We ran r²SCAN+rVV10 on In2SnTe4 (space group #111) and found that its In 5s orbital occupancy per atom is 1.1, its centroid of the occupied In 5s PDOS (E_VBM = 0) is -6.78 eV, its In 5p orbital occupancy per atom is 1.7, its Sn 5s orbital occupancy per atom is 1.9, its centroid of the occupied Sn 5s PDOS (E_VBM = 0) is -6.32 eV and its Sn 5p orbital occupancy per atom is 1.9.